Computed values

[Ru(C₃H₂O₄)(OH)(H₂O)₃] in water, octahedral, doublet, ligand bound by 2 carboxyl O; ligand, in any protonation state: malonate / B3LYP-D4/C-PCM with no outer waters / r(O–H) for the most positive H 0.973 Å / zero-point vibrational energy (ZPVE) 378.9 kJ/mol / coordination number of ruthenium 6
gaseous Si(OH)3, name: trihydroxosilicon / CCSD(T)//ωB97X-D3(BJ) (remark: not checked against measurements) / IP_vert 8.20 eV / adiabatic ionization energy 6.70 eV / electron affinity at the fixed neutral geometry 0.71 eV / adiabatic electron affinity 1.36 eV / vertical detachment energy of the anion 2.22 eV
second transition state in the aqueous cleavage of the Si-Si bond of SiH(SiH3)2-SiH3 (a cluster model of silicon) by HF with acetic acid, 3 further explicit waters, etchant at 1 mol/L, its parts already together, associative path; at this point: Si-Si breaks and H transfer / B3LYP-D4/C-PCM / internuclear distance of the scissile Si–Si bond to the leaving group 3.386 Å / imaginary frequency (absolute value) 770 cm⁻¹
precursor complex in the gas-phase ligand metathesis of AlH(CH₃)₂ with Al(C₂H₅)₃ giving Al(C₂H₅)(CH₃)₂ and AlH(C₂H₅)₂, calculated as a singlet / r²SCAN-D4//ωB97X-D3(BJ) (remark: not checked against measurements) / H_rel (298 K, separated reactants as zero) -100.2 kJ/mol
monoclinic ZrO2 (space group P21/c), Al on Zr's site, charge 0, spin 1/2, about C1 symmetry, nucleus: O with 3 Zr at 2.03 to 2.18 Å, 2.98 Å from the atom with the most spin / r²SCAN on HSE06 geometries (remark: a lower, rearranged state exists; in a test radical the isotropic part was over 25% off the all-electron value) / isotropic part of the ¹⁷O hyperfine tensor -4.61 MHz / axial component of the ¹⁷O hyperfine tensor, (A∥ − A_iso)/2 -4.65 MHz
low-density a-InGaZnO₄ model with ρ = 5.53 g·cm⁻³, 12 O atoms (those within 4 Å of the defect) at an O vacancy (charge +2; the missing O was bonded to 2 In and 2 Zn; nearest metals In at 2.0 Å, Zn at 2.5 Å, In at 2.6 Å, Zn at 3.1 Å and Zn at 3.3 Å) / DFT-r2SCAN (remark: not checked against measurements; a learned potential made the glass; includes a lasting rearrangement of the glass; without the cell's charged background, about 0.2 eV higher per unit of positive charge) / average initial-state O 1s core-level binding energy shift relative to the same atoms in the defect-free structure 0.11 eV
the reaction Ti(HBr)(NH)Br* → Ti(NH)Br* + HBr* on N/Ti-terminated TiN(100) / rev-vdW-DF2 (remark: this method missed its lab check; freeing the products takes more than this barrier; a reactant or product has no intact minimum) / ETS − EIS, with the adsorbed reactant as initial state 0.13 eV
interstitial hydrogen near the interface of a HfO₂/SiO₂ stack on Si₀.₇₅Ge₀.₂₅(001) strained to the Si lattice, site in Si₀.₇₅Ge₀.₂₅, distance to interface 4 = 0.5 Å, lower (001) face next to SiO₂, q = +1: bound to 1 Si, q = -1: bound to 1 Si / DFT-HSE06 (remark: one site in one model; a metastable level; this method missed its lab check) / (+1/0) charge transition level above the VBM of Si₀.₇₅Ge₀.₂₅ 0.65 eV / depth of the (+1/0) level below the Si₀.₇₅Ge₀.₂₅ conduction band minimum 0.26 eV / +1/0 CTL referenced to the VBM of amorphous HfO₂ 4.16 eV / conduction band minimum of amorphous HfO₂ minus the (+1/0) charge transition level 1.40 eV / +1/0 CTL referenced to the VBM of amorphous SiO₂ 4.73 eV / conduction band minimum of amorphous SiO₂ minus the (+1/0) charge transition level 2.75 eV
amorphous In-Ga-Zn oxide (In:Ga:Zn = 10:1:1), In atom (bonded to 6 O; 2.89 Å from the defect) at interstitial H (charge +1; as a hydroxyl; nearest metals In at 2.5 Å, In at 2.7 Å, Ga at 2.7 Å, In at 2.8 Å and In at 2.9 Å) / HSE06 on r²SCAN geometries (remark: such values missed their lab check, which had only other elements; a learned potential made the glass; includes a lasting rearrangement of the glass; the sign means little, as η is near 1) / C_Q (e²qQ/h) of ¹¹⁵In 138 MHz
gaseous RuCp(CO), name: carbonyl(cyclopentadienyl)ruthenium / binary-encounter-Bethe (BEB) theory on Hartree-Fock orbitals with an ωB97M-V threshold (remark: not checked against measurements; Hartree-Fock's electronic state may differ from DFT's) / maximum total ionisation cross section by electron impact 18.9 Å² / E(σ_max) for electron-impact ionization 78 eV
gaseous Mo(NtBu)Br, name: bromo(tert-butylimido)molybdenum / ωB97X-D3(BJ) / Hirshfeld charge q(Mo) 0.46 e / Hirshfeld charge on the NtBu ligand -0.16 e / Hirshfeld charge q(Br) -0.30 e / unpaired spin population on molybdenum from Hirshfeld analysis 3.04 / integrated Hirshfeld spin density on the tert-butylimido ligand -0.10 / unpaired spin population on bromine from Hirshfeld analysis 0.07
WSi₂ (space group #139), C11b-type structure, isotropic in-plane tensile strain in (001), perpendicular lattice spacing optimized / DFT-r2SCAN / out-of-plane strain at 12% biaxial strain -2.8 %
non-crystalline In–Ga–Zn oxide with [In]:[Ga]:[Zn] = 3:2:1, O atom (bonded to 3 In and 1 Ga at 2.00 to 2.26 Å), defect-free, melt-quenched sample 1 / DFT-r2SCAN (remark: such values missed their lab check; a learned potential made the glass) / ¹⁷O quadrupolar coupling constant C_Q -2.95 MHz / asymmetry ηQ of the quadrupole coupling tensor 0.37
gas-phase reaction InH2Br → InH + HBr / ωB97M-V//PBE0-D3(BJ) (remark: not checked against measurements) / enthalpy of activation at 298 K (one step) 188.5 kJ/mol / ΔG^‡ for one step at 298 K, 1 bar 186 kJ/mol / ΔG^‡ for one step at 500 K, 1 bar 185 kJ/mol / ΔG^‡ for one step at 700 K, 1 bar 184 kJ/mol
an O vacancy near the interface of amorphous ZrO2 on amorphous Al2O3, 4.2 Å into the amorphous Al2O3 from interface 2, at a site bonded to 3 Al, Fermi level at the VBM of amorphous ZrO2, against O2 molecules / HISS (remark: one site in one model; includes a wider rearrangement of the stack; a lower structure may be missing; not checked against measurements) / ΔHf (q = +2) -3.47 eV
α-cristobalite SiO2(101) with 4.9 single silanols per nm², Cl atom (in CHCl2HfO2; bonded to Hf; one of 2 alike) of the adsorbed product of the step O-HfCl3* + HCOOH → O-HfCl2(O2CH)* + HCl (earlier: HfCl4 binds at O-H and loses Cl as HCl), coverage 0.61 per nm² / PBEsol ΔSCF on r²SCAN+rVV10 geometries (remark: not checked against measurements; the product may have lower forms) / Cl 2p3/2 CLS vs. Hf-bonded Cl in gas-phase HfCl₄ -1.32 eV